Computed values

We ran r2SCAN on ZnInGaZrN4 (Pm) and found that its mean distance from the Zr site to its 4 nearest neighbours is 2.070 Å. When Ag2HgZrSTe3 (Cm) is calculated with r2SCAN, the mean distance from the Zr site to its 4 nearest neighbours is 2.688 Å. When Ti2Zr2N3 (C2/m) is calculated with r2SCAN, the mean distance from the Zr site to its 4 nearest neighbours is 2.253 Å.